Simulation summary

formula & space group & system & functional & remark & result \\
\hline
elemental silicon & - & point defect $\mathrm{Al_{i}}$, charge +2, spin 1/2, about Td symmetry, nucleus: Al with 10 Si at 2.48 to 2.77 Å, part of the defect and with the most spin & DD-PBE0 on HSE06 geometries & the isotropic part lacks core polarization & a$_{iso}$(²⁷Al) 1263 MHz; ²⁷Al dipolar hyperfine coupling b (A$_{∥}$ = a$_{iso}$ + 2b) 0.00 MHz \\
InGaZnO4 & P2/m & Zn on In's site, Ga and Zn ordered in rows, charge +1, spin 1, on the In site with 6 O at a mean 2.19 Å, about Cs symmetry, nucleus: In with 6 O at 2.16 to 2.23 Å, 3.86 Å from the atom with the most spin, mean of 2 alike & HSE & the isotropic part lacks core polarization & A(¹¹⁵In) principal value (smallest in magnitude) -25.8 MHz; ¹¹⁵In A-tensor principal component (middle in magnitude) -26.2 MHz; ¹¹⁵In HFC tensor principal value of greatest magnitude -26.9 MHz \\
TiN(100) (bare) versus OH-terminated a-SiO$_{2}$ at 4.1 per nm² & - & initial uptake of MoCl5 after the inhibitor 3-hexyne (100 Pa; a full layer wherever it stays), 10 Pa precursor partial pressure & transition-state theory on r²SCAN+rVV10 (no better than guessing on published processes) & this method missed its lab check on sticking probabilities; first steps on ideal surfaces, not a film's selectivity; one patch of a glass that a learned potential made; the slab has a lower form; this approach missed its lab check on selectivity; uptake on SiO2 may be too low; uptake on TiN(100) is rough & log10 of the uptake rate on TiN(100) over that on SiO$_{2}$ at 250 °C 1.0; log10 of the uptake rate on TiN(100) over that on SiO$_{2}$ at 400 °C 1.8 \\
methylated amorphous SiO2 (a model of SiOCH), with 2.8 Si-CH3 and 1.4 OH per nm² & - & reaction O-H* + APTES → O-Si(OEt)2(C3H8N)* + EtOH (APTES = (3-aminopropyl)triethoxysilane), 1.45 nm² cell, gas at 10 Pa & transition-state theory on ωB97M-V//r²SCAN+rVV10 & r2SCAN+rVV10 missed its lab check on sticking probabilities; one patch of a glass that a learned potential made; the slab may have a lower form & log10(r$_{net}$ / s⁻¹) per site at 150 °C, competing reactions neglected -3.6; log10(r$_{net}$ / s⁻¹) per site at 250 °C, competing reactions neglected -3.9; log10(r$_{net}$ / s⁻¹) per site at 350 °C, competing reactions neglected -4.2; log10(r$_{net}$ / s⁻¹) per site at 450 °C, competing reactions neglected -4.4 \\
ordered GeSe$_{0.75}$S$_{0.25}$ & P$\bar{1}$ & point defect $\mathrm{As_{i}}$, atomically ordered alloy & DD-RSH-CAM & - & minimum As–S interatomic distance in charge state +3 2.27 Å; minimum As–Se interatomic distance in charge state +1 2.37 Å; minimum As–S interatomic distance in charge state -1 2.19 Å \\
EtCpH adsorbed on Ni/Si-terminated NiSi(010) (axes b < a < c) & - & EtCpH: 1-ethylcyclopentadiene & detailed balance with unit sticking on rev-vdW-DF2 & this method missed its lab check on binding energies & log10(k$_{des}$/s⁻¹) at 200 °C -6.0; log10(k$_{des}$/s⁻¹) at 300 °C -1.6; log10(k$_{des}$/s⁻¹) at 400 °C 1.4 \\
one Ti atom on free-standing graphene with a divacancy whose 4 rim atoms are replaced by N & - & at the transition state for passing through & r²SCAN+rVV10 & - & vertical distance from the sheet midplane 0.00 Å; atoms-in-molecules (AIM) charge on Ti 1.70 e; shortest Ti-N distance 1.96 Å; deformation energy, E$_{def}$, of the 2D sheet 0.78 eV \\
the aqueous cleavage of the Si-Br bond of Si(SiH3)3-Br (a cluster model of silicon after a halogen's etch) by H3PO4 & - & 3 further explicit waters, etchant at 1 mol/L, associative path & ωB97M-V/C-PCM//B3LYP-D4 & this method missed its lab check & Gibbs free energy of association of the separated reactants into the reactant complex at 25 °C 23.9 kJ/mol; relative Gibbs energy of TS1 (Si-O formation, 25 °C, separated reactants taken as zero) 23.7 kJ/mol; G$_{rel}$ of the intermediate (adduct, 25 °C, separated reactants as reference) 19.8 kJ/mol; ΔG of the product complex vs. separated reactants (25 °C) -15.0 kJ/mol \\
a 6-atom Mn cluster on monolayer WS2 & - & unreacted with the surface & GGA-PBEsol & the same calculation in r2SCAN+rVV10 missed its lab check; the flat form isn't level & energy of the heaped or upright form less the flat-lying form -1.57 eV \\
amorphous Ta$_{2}$N with one Ta atom replaced by Li & - & arithmetic mean over sites & r²SCAN & a learned potential made the glass & atoms-in-molecules (AIM) charge on Li 0.85 e; volume of the Bader basin of Li 2.9 Å^3; Li magnetic moment 0.0 Bohr magnetons; d$_{NN}$ of Li 2.00 Å \\
ionizing electron–IrF$_{3}$(NH$_{2}$) collision producing IrF$_{3}$ + NH$_{2}$⁺ + 2e in the gas phase & - & - & CCSD(T)//ωB97X-D3(BJ) & not checked against measurements & thermodynamic threshold (T = 0 K) 14.23 eV \\
zinc-blende cadmium(II) sulfide & F$\bar{4}$3m & point defect $\mathrm{Cl_{i}}$ & HSE & a lower state may be missing; this method missed its lab check & highest thermodynamically stable charge state 1 e; minimum stable charge state -1 e \\
adsorbate-free Mo(110) & - & reaction AlHMe2 → AlMe2* + H* (dissociative adsorption), slab model with a 1.12 nm² lateral cell & r²SCAN+rVV10 & - & QTAIM (Bader) charge of the reacting Al atom at the transition state 1.90 e; QTAIM (Bader) charge of the reacting H atom at the transition state -0.54 e \\
the gas-phase reaction [BH2F]2 → 2 BH2F & - & - & ωB97M(2)//PBE0-D3(BJ) & not checked against measurements & reaction enthalpy for dissociation at 298 K 57.6 kJ/mol \\
bare MgO(100) & - & etch step *Mg + *OH + HBr(g) → *Mg-Br + H2O(g) (HBr turning OH into H2O; once the site has reacted with 1 HBr), 1.41 nm² cell & RPBE//r²SCAN+rVV10 & not checked against measurements & adsorption energy ΔE$_{ads}$ of the unreacted species (more negative = more strongly bound) -0.25 eV; energy of reaction for infinitely separated reactants and products 0.49 eV; ΔE (separated reactants → adsorbed products) 0.64 eV; desorption energy of the gas-phase product -0.16 eV \\
free-standing Hf$_{0.5}$Zr$_{0.5}$O$_{2}$ slab (parent phase: polar orthorhombic Pca21, orientation: (011), cation layers: 8) & - & polar axis: c, ordering: alternate Hf and Zr planes, adsorbate loading per face: 3 HCl per 37 Å² & PBEsol on r²SCAN+rVV10 geometries & not checked against measurements & energy of the parent bulk crystal relative to the bulk monoclinic (P21/c) phase 55.2 meV per cation \\